Simulation summary

Cu (No. 225), freestanding 0.62 nm thick membrane with (111) surface orientation, made, at 300 K, for charge transport in the [1-21] direction in a slab of 3 atomic planes
functional: r2SCAN
remark: not checked against measurements
conductance per unit width in the ballistic limit (Fermi energy shifted by -0.2 eV): 8.98 G₀/nm
conductance per unit width in the ballistic limit (Fermi energy shifted by -0.1 eV): 9.25 G₀/nm
conductance per unit width in the ballistic limit (Fermi energy shifted by +0.1 eV): 9.62 G₀/nm
conductance per unit width in the ballistic limit (Fermi energy shifted by +0.2 eV): 9.67 G₀/nm

Ir (No. 225), freestanding 3.08 nm thick membrane with (100) surface orientation, made, at 300 K, for charge transport in the [011] direction in a slab of 16 atomic planes
functional: PBEsol on rescaled r2SCAN geometries
remark: not checked against measurements
conductance per unit width in the ballistic limit (Fermi energy shifted by -0.2 eV): 64.6 G₀/nm
conductance per unit width in the ballistic limit (Fermi energy shifted by -0.1 eV): 65.9 G₀/nm
conductance per unit width in the ballistic limit (Fermi energy shifted by +0.1 eV): 69.3 G₀/nm
conductance per unit width in the ballistic limit (Fermi energy shifted by +0.2 eV): 68.2 G₀/nm

Al3 Sc1 (No. 221), freestanding 0.71 nm thick membrane with (111) surface orientation, made, thickness: 3 atomic layers, top-side adsorbate: ordered N at 3.5 atoms/nm², temperature: 300 K, transport direction: [1-21]
functional: PBEsol on rescaled r2SCAN geometries
remark: not checked against measurements
conductance per unit width in the ballistic limit (Fermi energy shifted by -0.2 eV): 4.13 G₀/nm
conductance per unit width in the ballistic limit (Fermi energy shifted by -0.1 eV): 4.04 G₀/nm
conductance per unit width in the ballistic limit (Fermi energy shifted by +0.1 eV): 3.50 G₀/nm
conductance per unit width in the ballistic limit (Fermi energy shifted by +0.2 eV): 3.64 G₀/nm

Al1 Ir1 (No. 221), freestanding 0.78 nm thick membrane with (111) surface orientation, made, 9 atomic layers thick, Al-terminated top and bottom, current in the [1-21] direction at 300 K
functional: r2SCAN
remark: not checked against measurements
conductance per unit width in the ballistic limit: 6.22 G₀/nm
ballistic conductance per unit cross-sectional area: 0.619 ×10¹⁵ S/m²
per-area ballistic conductance ratio (G/A)/(G/A)_bulk: 2.01
conductivity normalised by its bulk value at the same constant τ: 1.75

Ru (No. 194), freestanding 1.17 nm thick membrane with (10-10) surface orientation, made, 10 atomic layers thick, both surfaces Ru-terminated and cut 0.78 Å above the subsurface layer, ordered O overlayer of 8.7 atoms nm⁻² on top, T = 300 K, current in the [0001] direction
functional: r2SCAN
remark: not checked against measurements; magnetic here, unlike the bulk, perhaps spuriously; functionals differ widely on its moments
conductance per unit width in the ballistic limit: 12.4 G₀/nm
ballistic conductance per unit cross-sectional area: 0.819 ×10¹⁵ S/m²
per-area ballistic conductance ratio (G/A)/(G/A)_bulk: 0.487
conductivity normalised by its bulk value at the same constant τ: 0.244
majority-spin ballistic conductance fraction G_maj/(G_maj + G_min): 51 %
fraction of the adsorbate-free film's ballistic conductance along the same lattice direction: 0.763

Al1 Ni1 (No. 221), freestanding 3.04 nm thick membrane with (110) surface orientation, made, at 300 K, for charge transport in the [1-10] direction in a slab of 15 atomic planes
functional: r2SCAN
remark: not checked against measurements
conductance per unit width in the ballistic limit (Fermi energy shifted by -0.2 eV): 34.6 G₀/nm
conductance per unit width in the ballistic limit (Fermi energy shifted by -0.1 eV): 35.3 G₀/nm
conductance per unit width in the ballistic limit (Fermi energy shifted by +0.1 eV): 34.5 G₀/nm
conductance per unit width in the ballistic limit (Fermi energy shifted by +0.2 eV): 35.2 G₀/nm

Al1 Ru1 (No. 221), freestanding 1.04 nm thick membrane with (100) surface orientation, made, 7 atomic layers thick, Al-terminated top and bottom, current in the [011] direction at 300 K
functional: RPBE on rescaled r2SCAN geometries
remark: not checked against measurements
conductance per unit width in the ballistic limit: 9.84 G₀/nm
ballistic conductance per unit cross-sectional area: 0.721 ×10¹⁵ S/m²
per-area ballistic conductance ratio (G/A)/(G/A)_bulk: 0.543
conductivity normalised by its bulk value at the same constant τ: 0.568

Al1 Rh1 (No. 221), freestanding 1.05 nm thick membrane with (110) surface orientation, made, thickness: 5 atomic layers, top-side adsorbate: ordered N at 8 atoms/nm², temperature: 300 K, transport direction: [001]
functional: RPBE on rescaled r2SCAN geometries
remark: not checked against measurements; functionals differ widely on its moments
conductance per unit width in the ballistic limit (Fermi energy shifted by -0.2 eV): 8.93 G₀/nm
conductance per unit width in the ballistic limit (Fermi energy shifted by -0.1 eV): 8.79 G₀/nm
conductance per unit width in the ballistic limit (Fermi energy shifted by +0.1 eV): 7.13 G₀/nm
conductance per unit width in the ballistic limit (Fermi energy shifted by +0.2 eV): 6.44 G₀/nm

NiSi (Pnma), free-standing 1.17 nm thick (010) film, 7 atomic layers, with 3.5 H atoms/nm² adsorbed in an ordered layer on the top face, 300 K, current along [100]
functional: RPBE on rescaled r2SCAN geometries
remark: not checked against measurements
conductance per unit width in the ballistic limit (Fermi energy shifted by -0.2 eV): 6.63 G₀/nm
conductance per unit width in the ballistic limit (Fermi energy shifted by -0.1 eV): 7.32 G₀/nm
conductance per unit width in the ballistic limit (Fermi energy shifted by +0.1 eV): 7.94 G₀/nm
conductance per unit width in the ballistic limit (Fermi energy shifted by +0.2 eV): 7.98 G₀/nm

TiN (Fm-3m), free-standing 0.64 nm thick (100) film, 3 atomic layers, with 5.6 Cl atoms/nm² adsorbed in an ordered layer on the top face, 300 K, current along [001]
functional: PBEsol on rescaled r2SCAN geometries
remark: not checked against measurements
conductance per unit width in the ballistic limit (Fermi energy shifted by -0.2 eV): 6.81 G₀/nm
conductance per unit width in the ballistic limit (Fermi energy shifted by -0.1 eV): 6.79 G₀/nm
conductance per unit width in the ballistic limit (Fermi energy shifted by +0.1 eV): 6.92 G₀/nm
conductance per unit width in the ballistic limit (Fermi energy shifted by +0.2 eV): 7.59 G₀/nm

Mo (No. 229), freestanding 1.1 nm thick membrane with (100) surface orientation, made, thickness: 7 atomic layers, top-side adsorbate: ordered N at 10.1 atoms/nm², temperature: 300 K, transport direction: [011]
functional: PBEsol on rescaled r2SCAN geometries
remark: not checked against measurements
conductance per unit width in the ballistic limit: 12.1 G₀/nm
ballistic conductance per unit cross-sectional area: 0.854 ×10¹⁵ S/m²
per-area ballistic conductance ratio (G/A)/(G/A)_bulk: 0.691
conductivity normalised by its bulk value at the same constant τ: 0.328
majority-spin ballistic conductance fraction G_maj/(G_maj + G_min): 53 %

Ag (Fm-3m), free-standing 0.41 nm thick (100) film, 2 atomic layers, 300 K, current along [001]
functional: PBEsol + non-self-consistent spin-orbit coupling on rescaled r2SCAN geometries
remark: not checked against measurements
conductance per unit width in the ballistic limit: 5.40 G₀/nm
ballistic conductance per unit cross-sectional area: 1.03 ×10¹⁵ S/m²
per-area ballistic conductance ratio (G/A)/(G/A)_bulk: 1.19
conductivity normalised by its bulk value at the same constant τ: 1.10

Al (No. 225), freestanding 1.15 nm thick membrane with (111) surface orientation, made, thickness: 5 atomic layers, top-side adsorbate: ordered H at 7.3 atoms/nm², temperature: 300 K, transport direction: [1-21]
functional: RPBE on rescaled r2SCAN geometries
remark: not checked against measurements
conductance per unit width in the ballistic limit (Fermi energy shifted by -0.2 eV): 14.1 G₀/nm
conductance per unit width in the ballistic limit (Fermi energy shifted by -0.1 eV): 14.5 G₀/nm
conductance per unit width in the ballistic limit (Fermi energy shifted by +0.1 eV): 15.3 G₀/nm
conductance per unit width in the ballistic limit (Fermi energy shifted by +0.2 eV): 15.2 G₀/nm

Mo1 Si2 (No. 139), freestanding 1.13 nm thick membrane with (110) surface orientation, made, thickness: 5 atomic layers, top-side adsorbate: ordered H at 5.6 atoms/nm², temperature: 300 K, transport direction: [1-10]
functional: PBEsol on rescaled r2SCAN geometries
remark: not checked against measurements
conductance per unit width in the ballistic limit (Fermi energy shifted by -0.2 eV): 6.23 G₀/nm
conductance per unit width in the ballistic limit (Fermi energy shifted by -0.1 eV): 5.05 G₀/nm
conductance per unit width in the ballistic limit (Fermi energy shifted by +0.1 eV): 6.21 G₀/nm
conductance per unit width in the ballistic limit (Fermi energy shifted by +0.2 eV): 6.87 G₀/nm

N1 Zr1 (No. 225), freestanding 0.65 nm thick membrane with (110) surface orientation, made, at 300 K, for charge transport in the [001] direction in a slab of 4 atomic planes
functional: RPBE on rescaled r2SCAN geometries
remark: not checked against measurements; functionals differ widely on its moments
conductance per unit width in the ballistic limit (Fermi energy shifted by -0.2 eV): 4.89 G₀/nm
conductance per unit width in the ballistic limit (Fermi energy shifted by -0.1 eV): 5.45 G₀/nm
conductance per unit width in the ballistic limit (Fermi energy shifted by +0.1 eV): 7.02 G₀/nm
conductance per unit width in the ballistic limit (Fermi energy shifted by +0.2 eV): 7.22 G₀/nm

Co1 Si2 (No. 225), freestanding 1.84 nm thick membrane with (111) surface orientation, made, 18 atomic planes, both sides ending in Si 0.77 Å above the adjacent Co plane as cut, ordered F overlayer adsorbed on the upper side at 8.2 atoms nm⁻², current in the [1-21] direction at 300 K
functional: PBEsol on rescaled r2SCAN geometries
remark: not checked against measurements; partly reconstructed from the ideal cut
conductance per unit width in the ballistic limit (Fermi energy shifted by -0.2 eV): 16.8 G₀/nm
conductance per unit width in the ballistic limit (Fermi energy shifted by -0.1 eV): 16.4 G₀/nm
conductance per unit width in the ballistic limit (Fermi energy shifted by +0.1 eV): 15.2 G₀/nm
conductance per unit width in the ballistic limit (Fermi energy shifted by +0.2 eV): 14.1 G₀/nm

Nb1 Si2 (No. 180), freestanding 0.88 nm thick membrane with (0001) surface orientation, made, at 300 K, for charge transport in the [10-10] direction in a slab of 4 atomic planes
functional: PBEsol on rescaled r2SCAN geometries
remark: not checked against measurements
conductance per unit width in the ballistic limit (Fermi energy shifted by -0.2 eV): 5.89 G₀/nm
conductance per unit width in the ballistic limit (Fermi energy shifted by -0.1 eV): 6.74 G₀/nm
conductance per unit width in the ballistic limit (Fermi energy shifted by +0.1 eV): 6.84 G₀/nm
conductance per unit width in the ballistic limit (Fermi energy shifted by +0.2 eV): 5.83 G₀/nm

Mo3Al (Pm-3n), free-standing 0.68 nm thick (100) film, 5 atomic layers, both faces Al/Mo-terminated, 300 K, current along the less conductive in-plane <100> axis
functional: r2SCAN
remark: not checked against measurements; magnetic here, unlike the bulk, perhaps spuriously; functionals differ widely on its moments
conductance per unit width in the ballistic limit (Fermi energy shifted by -0.2 eV): 6.91 G₀/nm
conductance per unit width in the ballistic limit (Fermi energy shifted by -0.1 eV): 6.31 G₀/nm
conductance per unit width in the ballistic limit (Fermi energy shifted by +0.1 eV): 5.71 G₀/nm
conductance per unit width in the ballistic limit (Fermi energy shifted by +0.2 eV): 6.09 G₀/nm

Ni2Si (Pnma), free-standing 0.49 nm thick (100) film, 12 atomic layers, both faces Ni-terminated and cut 0.63 Å above the next Ni layer, 300 K, current along [010]
functional: RPBE on rescaled r2SCAN geometries
remark: not checked against measurements
conductance per unit width in the ballistic limit: 5.10 G₀/nm
ballistic conductance per unit cross-sectional area: 0.785 ×10¹⁵ S/m²
per-area ballistic conductance ratio (G/A)/(G/A)_bulk: 1.22
conductivity normalised by its bulk value at the same constant τ: 0.847

CoSi (P213), free-standing 1.24 nm thick (110) film, 24 atomic layers, both faces Si-terminated and cut 0.58 Å above the next Co/Si layer, 300 K, current along [1-10]
functional: r2SCAN
remark: not checked against measurements; magnetic here, unlike the bulk, perhaps spuriously; functionals differ widely on its moments
conductance per unit width in the ballistic limit (Fermi energy shifted by -0.2 eV): 3.72 G₀/nm
conductance per unit width in the ballistic limit (Fermi energy shifted by -0.1 eV): 2.75 G₀/nm
conductance per unit width in the ballistic limit (Fermi energy shifted by +0.1 eV): 2.21 G₀/nm
conductance per unit width in the ballistic limit (Fermi energy shifted by +0.2 eV): 3.04 G₀/nm

Mo1 P1 (No. 187), freestanding 1.75 nm thick membrane with (0001) surface orientation, made, 11 atomic layers thick, Mo-terminated top and bottom, top side covered with 5.5 ordered N adatoms per nm², current in the [1-100] direction at 300 K
functional: RPBE on rescaled r2SCAN geometries
remark: not checked against measurements
conductance per unit width in the ballistic limit (Fermi energy shifted by -0.2 eV): 11.9 G₀/nm
conductance per unit width in the ballistic limit (Fermi energy shifted by -0.1 eV): 11.1 G₀/nm
conductance per unit width in the ballistic limit (Fermi energy shifted by +0.1 eV): 10.4 G₀/nm
conductance per unit width in the ballistic limit (Fermi energy shifted by +0.2 eV): 10.1 G₀/nm

As1 Nb1 (No. 109), freestanding 0.59 nm thick membrane with (001) surface orientation, made, 4 atomic layers thick, inequivalent surfaces, Nb-terminated top covered by an ordered oxygen overlayer at 8.3 atoms nm⁻², T = 300 K, current ∥ the less conductive in-plane ⟨100⟩ axis
functional: PBEsol on rescaled r2SCAN geometries
remark: not checked against measurements
conductance per unit width in the ballistic limit: 3.00 G₀/nm
ballistic conductance per unit cross-sectional area: 0.398 ×10¹⁵ S/m²
per-area ballistic conductance ratio (G/A)/(G/A)_bulk: 7.33
conductivity normalised by its bulk value at the same constant τ: 5.75
fraction of the adsorbate-free film's ballistic conductance along the same lattice direction: 0.753

Rh1 Si1 (No. 198), freestanding 1.08 nm thick membrane with (111) surface orientation, made, Rh-terminated upper face with the next Si layer 0.81 Å below the cut, dissimilar lower face, 16 atomic layers, I ∥ [1-21] at 300 K
functional: RPBE on rescaled r2SCAN geometries
remark: not checked against measurements
conductance per unit width in the ballistic limit: 2.86 G₀/nm
ballistic conductance per unit cross-sectional area: 0.202 ×10¹⁵ S/m²
per-area ballistic conductance ratio (G/A)/(G/A)_bulk: 1.94
conductivity normalised by its bulk value at the same constant τ: 0.937

Al1 Co1 (No. 221), freestanding 0.2 nm thick membrane with (110) surface orientation, made, 1 ML, T = 300 K, I ∥ [1-10]
functional: PBEsol
remark: not checked against measurements
conductance per unit width in the ballistic limit (Fermi energy shifted by -0.2 eV): 4.60 G₀/nm
conductance per unit width in the ballistic limit (Fermi energy shifted by -0.1 eV): 4.71 G₀/nm
conductance per unit width in the ballistic limit (Fermi energy shifted by +0.1 eV): 4.26 G₀/nm
conductance per unit width in the ballistic limit (Fermi energy shifted by +0.2 eV): 4.26 G₀/nm

Si2 Ti1 (No. 70), freestanding 1.07 nm thick membrane with (001) surface orientation, made, [100] transport at 300 K, thickness of 5 atomic layers, lattice parameters ordered a < b < c
functional: RPBE on rescaled r2SCAN geometries
remark: not checked against measurements; functionals differ widely on its moments
conductance per unit width in the ballistic limit (Fermi energy shifted by -0.2 eV): 5.98 G₀/nm
conductance per unit width in the ballistic limit (Fermi energy shifted by -0.1 eV): 5.85 G₀/nm
conductance per unit width in the ballistic limit (Fermi energy shifted by +0.1 eV): 8.29 G₀/nm
conductance per unit width in the ballistic limit (Fermi energy shifted by +0.2 eV): 9.58 G₀/nm

Os (No. 194), freestanding 0.22 nm thick membrane with (0001) surface orientation, made, 1 ML, T = 300 K, I ∥ [1-100]
functional: r2SCAN
remark: not checked against measurements; the relaxation wasn't fully converged; magnetic here, unlike the bulk, perhaps spuriously; functionals differ widely on its moments; a lower magnetic state may have been missed
conductance per unit width in the ballistic limit: 9.03 G₀/nm
ballistic conductance per unit cross-sectional area: 3.24 ×10¹⁵ S/m²
per-area ballistic conductance ratio (G/A)/(G/A)_bulk: 2.88
conductivity normalised by its bulk value at the same constant τ: 3.31
majority-spin ballistic conductance fraction G_maj/(G_maj + G_min): 43 %

Co (P63/mmc), free-standing 0.2 nm thick (0001) film, 1 atomic layer, 300 K, current along [1-100]
functional: PBEsol
remark: not checked against measurements
conductance per unit width in the ballistic limit: 7.95 G₀/nm
ballistic conductance per unit cross-sectional area: 3.11 ×10¹⁵ S/m²
per-area ballistic conductance ratio (G/A)/(G/A)_bulk: 2.86
conductivity normalised by its bulk value at the same constant τ: 3.34
majority-spin ballistic conductance fraction G_maj/(G_maj + G_min): 20 %

Pt (Fm-3m), free-standing 1.18 nm thick (100) film, 6 atomic layers, 300 K, current along [011]
functional: r2SCAN on rescaled PBEsol geometries
remark: not checked against measurements
conductance per unit width in the ballistic limit: 23.3 G₀/nm
ballistic conductance per unit cross-sectional area: 1.53 ×10¹⁵ S/m²
per-area ballistic conductance ratio (G/A)/(G/A)_bulk: 0.751
conductivity normalised by its bulk value at the same constant τ: 0.512